When Sr2CoAlO5 in Cc is calculated with r²SCAN, the V/N is 13.1 Å^3/atom.

When SiAsTe<sub>3</sub> in P2/m is calculated with r²SCAN+rVV10, the ρ is 4.51 g/cm3, the formation energy with respect to competing phases is 48 meV/atom and the crystal binding energy relative to isolated atoms is 3.07 eV atom⁻¹.

When Cs<sub>4</sub>Ni<sub>3</sub>F<sub>12</sub> in P2/m is calculated with the learned potential PET-OMATPES, at its own relaxed structure and not DFT's, the volume after relaxation with a machine learning potential is 17.68 Å^3/atom, the MLIP formation energy (MLIP-relaxed structures) is -2.531 eV atom⁻¹ and the MLIP energy above competing phases (MLIP-relaxed structures) is 15 meV/atom.

When MgTiN<sub>2</sub> in R-3m is calculated with derived from r²SCAN and from the RPA on formation and cohesion (on PBE's orbitals), the RPA correction to the formation energy is 0.15 eV atom⁻¹.